Simulation summary

When holes in the valence band of K5AuAs2 (space group P6_3/mmc) is calculated with r2SCAN + SOC (remark: The undoped crystal's own electrons and holes change the coefficient by 10 μV/K or more up to 10¹⁸ per cm³ at 600 K and up to 10¹⁹ at 900 K, and the second set's often at heavier doping and lower temperature too. Those values, of which some even have their sign reversed, hang on the gap, and on giving electrons and holes the same relaxation time. r2SCAN usually makes a gap too narrow. HSE06 gives these bands a gap of 1.00 eV), the highest power factor over relaxation time (300 K) is 16 ×10¹⁰ W/(m K² s), the highest power factor over relaxation time (600 K) is 16 ×10¹⁰ W/(m K² s) and the highest power factor over relaxation time (900 K) is 15 ×10¹⁰ W/(m K² s).